{"formula": "TaVOs", "sg": "I4mm", "xc": "r2SCAN meta-GGA", "net magnetization [Bohr magnetons per atom]": 0.00}
{"formula": "Li6Cu4P5", "sg": "I-4", "xc": "DFT (PBEsol)", "net magnetization [Bohr magnetons per atom]": 0.00}
{"formula": "Hg2TaOF5", "sg": "#1", "xc": "r²SCAN+rVV10", "net magnetization [Bohr magnetons per atom]": 0.00}
{"formula": "NdPt2Ge2", "sg": "I4/mmm", "xc": "r²SCAN+rVV10", "remark": "4f moments left out", "net magnetization [Bohr magnetons per atom]": 0.00}
{"formula": "cubic sodium sulfide", "xc": "DFT (PBEsol)", "net magnetization [Bohr magnetons per atom]": 0.00}
{"formula": "erbium tantalate", "sg": "#88", "xc": "r2SCAN meta-GGA", "remark": "4f moments left out", "net magnetization [Bohr magnetons per atom]": 0.00}
{"formula": "LaNi2Al3", "sg": "Cmcm", "xc": "r2SCAN meta-GGA", "net magnetization [Bohr magnetons per atom]": 0.00}
{"formula": "HfSn", "sg": "P213", "xc": "DFT (PBEsol)", "net magnetization [Bohr magnetons per atom]": 0.00}
{"formula": "lithium peroxide", "sg": "#2", "xc": "r2SCAN meta-GGA", "net magnetization [Bohr magnetons per atom]": 0.00}
{"formula": "fcc gallium", "xc": "r²SCAN+rVV10", "net magnetization [Bohr magnetons per atom]": 0.00}
{"formula": "Ca2PI", "sg": "#166", "xc": "r2SCAN meta-GGA", "net magnetization [Bohr magnetons per atom]": 0.00}
{"formula": "TbAgPo2", "sg": "#19", "xc": "r2SCAN meta-GGA", "remark": "4f moments left out", "net magnetization [Bohr magnetons per atom]": 0.00}
{"formula": "ZnGa3Sb3Te", "sg": "#25", "xc": "r2SCAN meta-GGA", "net magnetization [Bohr magnetons per atom]": 0.00}
{"formula": "tantalum tungsten arsenide (TaWAs2)", "sg": "#187", "xc": "r2SCAN meta-GGA", "net magnetization [Bohr magnetons per atom]": 0.00}
{"formula": "HfTc4Ga intermetallic", "sg": "#65", "xc": "r2SCAN meta-GGA", "net magnetization [Bohr magnetons per atom]": 0.00}
{"formula": "hafnium copper silicide (HfCuSi)", "sg": "#62", "xc": "r2SCAN meta-GGA", "net magnetization [Bohr magnetons per atom]": 0.00}